Computed values

Task: estimate the r²SCAN result for S on O's site next to interstitial F in monoclinic HfO2 (P21/c) (remark: S_O–F_i(+5) can rearrange into a lower defect; the host may rearrange around S_O–F_i(+5); S_O–F_i(+5) may not be converged; S_O–F_i(+3) can rearrange into a lower defect; S_O–F_i can rearrange into a lower defect; the host may rearrange around S_O–F_i(+3)).
Answer: transition level above valence band (+5/+3) 0.53 eV